Computed values

When a neutral Te vacancy (next to 1 Mo and 2 Ti) in WTiMo2Te8 (space group Pmm2) (24-atom cell, from the pure elements) is calculated with PET-OMAD-S (machine-learned potential) (remark: doubtful: it includes the strain energy of another functional's geometry), the formation energy E<sub>f</sub> is 2.23 eV. When tetragonal Ni<sub>2</sub>AlO<sub>4</sub> (space group No. 141) is calculated with PBE (remark: not the ground state), the maximum local spin moment is 1.232 Bohr magnetons. We ran r²SCAN+rVV10 on a gallium dopant on a tin site (GaSn) (site 3 of 6) in trigonal Sn<sub>6</sub>C<sub>5</sub>Ge (space group No. 156) (5.56% Ga substitution) and found that its DOS within ~0.4 eV of E<sub>F</sub> is 0.067 states/eV per atom. When a neutral copper vacancy (VCu) in tetragonal ZrCuSiAs (space group No. 129) (cell size N<sub>atoms</sub> = 32) is calculated with PBE, the DOS within ~0.4 eV of E<sub>F</sub> is 0.202 states/eV per atom.